Simulation summary

[DFT (r2SCAN)] θ-alumina, Va_Al-mediated Sc_Al diffusion, path: the lowest for long-range travel along one line, charge -3 (remark: a rival form or path lies close; it may have changed its form; not checked against measurements): activation energy for migration under -2% biaxial strain in the (001) plane = 2.605 eV